{"formula": "corundum (alumina)", "case": "complex formed by a hafnium atom occupying an aluminum lattice site and a lanthanum atom occupying an aluminum lattice site (Hf(Al)–La(Al))", "xc": "HSE06", "remark": "Hf_Al–La_Al(+3) may not be converged", "(3+/2+) defect level above the top of the valence band [eV]": 0.07, "(3+/2+) defect level below the bottom of the conduction band [eV]": 8.04}
{"formula": "ferroelectric orthorhombic hafnium oxide", "case": "vanadium atom occupying a hafnium lattice site", "xc": "DD-RSH-CAM", "(+/0) defect level above the top of the valence band [eV]": 1.54, "(+/0) defect level below the bottom of the conduction band [eV]": 5.64, "(0/-) defect level above the top of the valence band [eV]": 2.71, "(0/-) defect level below the bottom of the conduction band [eV]": 4.47, "(-/2-) defect level above the top of the valence band [eV]": 4.90, "(-/2-) defect level below the bottom of the conduction band [eV]": 2.28}
{"formula": "alpha-GeTe", "sg": "R3m, no. 160", "case": "Dy on the Ge site", "xc": "HSE06", "remark": "further charges may be stable; 4f levels left out", "(+/0) defect level above the top of the valence band [eV]": 0.73, "(+/0) defect level below the bottom of the conduction band [eV]": 0.00}
{"formula": "Y2(CN2)3", "sg": "C2/m", "case": "interstitial Cu", "xc": "HSE06", "(2+/+) defect level above the top of the valence band [eV]": 0.38, "(2+/+) defect level below the bottom of the conduction band [eV]": 3.19, "(+/0) defect level above the top of the valence band [eV]": 2.80, "(+/0) defect level below the bottom of the conduction band [eV]": 0.77, "(0/-) defect level above the top of the valence band [eV]": 3.20, "(0/-) defect level below the bottom of the conduction band [eV]": 0.37}
{"formula": "baddeleyite (zirconia)", "case": "complex formed by a carbon atom occupying an oxygen lattice site and a silicon atom occupying a zirconium lattice site (C(O)–Si(Zr))", "xc": "PBE0", "(4+/3+) defect level above the top of the valence band [eV]": 3.16, "(3+/2+) defect level above the top of the valence band [eV]": 3.20, "(2+/2-) defect level above the top of the valence band [eV]": 3.83}
{"formula": "CdLi2S4Si", "sg": "Pmn21, no. 31", "case": "vacant sulfur site (Va(S)), Wyckoff position 4b at (0.22, 0.83, 0.88)", "xc": "HSE06", "remark": "further charges may be stable", "(2+/+) defect level above the top of the valence band [eV]": 1.69, "(2+/+) defect level below the bottom of the conduction band [eV]": 2.17, "(+/0) defect level above the top of the valence band [eV]": 1.73, "(+/0) defect level below the bottom of the conduction band [eV]": 2.14, "(0/-) defect level above the top of the valence band [eV]": 3.59, "(0/-) defect level below the bottom of the conduction band [eV]": 0.28}
{"formula": "SrSnO3", "sg": "Imma", "case": "F on O's site, site 4e at 0 0.25 0.93", "xc": "r2SCAN with HSE06 band edges", "remark": "further charges may be stable; The perfect crystal gains by a distortion that a defect or a carrier set off in another calculation, so it is probably unstable at 0 K, and these numbers are for the undistorted form", "(+/0) defect level above the top of the valence band [eV]": 3.45, "(+/0) defect level below the bottom of the conduction band [eV]": 0.02}
{"formula": "BiGaTe", "sg": "Cm, no. 8", "case": "fluorine atom occupying a tellurium lattice site (F(Te)), site 2a: 0.25 0 0.68", "xc": "r2SCAN+rVV10 with HSE06 band edges", "(+/-) defect level above the top of the valence band [eV]": 0.69, "(+/-) defect level below the bottom of the conduction band [eV]": 0.80}
{"formula": "4H-SiC", "sg": "P63mc", "case": "Ba on C's site, site 2b at 1/3 2/3 0.44", "xc": "DD-RSH-CAM", "remark": "further charges may be stable", "(+/0) defect level above the top of the valence band [eV]": 2.19, "(+/0) defect level below the bottom of the conduction band [eV]": 1.17, "(0/-) defect level above the top of the valence band [eV]": 2.53, "(0/-) defect level below the bottom of the conduction band [eV]": 0.82, "(-/2-) defect level above the top of the valence band [eV]": 2.80, "(-/2-) defect level below the bottom of the conduction band [eV]": 0.55}
{"formula": "CaAs2O6", "sg": "P-31m", "case": "interstitial As", "xc": "r2SCAN with HSE06 band edges", "(0/-) defect level above the top of the valence band [eV]": 5.15, "(0/-) defect level below the bottom of the conduction band [eV]": 0.56}
{"formula": "calcium hafnium sulfide", "sg": "Pnma, no. 62", "case": "sulfur self-interstitial (S(i))", "xc": "HSE06", "remark": "further charges may be stable", "(4+/2+) defect level above the top of the valence band [eV]": 0.07, "(4+/2+) defect level below the bottom of the conduction band [eV]": 2.27, "(2+/0) defect level above the top of the valence band [eV]": 0.45, "(2+/0) defect level below the bottom of the conduction band [eV]": 1.89, "(0/2-) defect level above the top of the valence band [eV]": 2.08, "(0/2-) defect level below the bottom of the conduction band [eV]": 0.26}
{"formula": "BiO6VZn2", "sg": "P-1, no. 2", "case": "tin atom occupying a bismuth lattice site (Sn(Bi))", "xc": "HSE06", "remark": "further charges may be stable", "(+/-) defect level above the top of the valence band [eV]": 2.48, "(+/-) defect level below the bottom of the conduction band [eV]": 1.57}
{"formula": "digallium pentatelluride", "sg": "I4/m, no. 87", "case": "vacant gallium site (Va(Ga))", "xc": "r2SCAN+rVV10 with HSE06 band edges", "(-/3-) defect level above the top of the valence band [eV]": 0.50, "(-/3-) defect level below the bottom of the conduction band [eV]": 1.01}
{"formula": "HfZrO4", "sg": "Pc", "case": "Si on Hf's site next to a vacancy of Zr, an ordered alloy", "xc": "r²SCAN", "remark": "Si_Hf–v_Zr(0) can rearrange into a lower defect; the host may rearrange around Si_Hf–v_Zr(0); the host may rearrange around Si_Hf–v_Zr(-1); Si_Hf–v_Zr can rearrange into a lower defect", "(0/-) defect level above the top of the valence band [eV]": 0.43}
{"formula": "2H-WSe2", "sg": "P63/mmc", "case": "Cu on W's site", "xc": "HSE06", "(+/0) defect level above the top of the valence band [eV]": 0.01, "(+/0) defect level below the bottom of the conduction band [eV]": 1.51, "(0/-) defect level above the top of the valence band [eV]": 0.69, "(0/-) defect level below the bottom of the conduction band [eV]": 0.83, "(-/2-) defect level above the top of the valence band [eV]": 1.13, "(-/2-) defect level below the bottom of the conduction band [eV]": 0.39}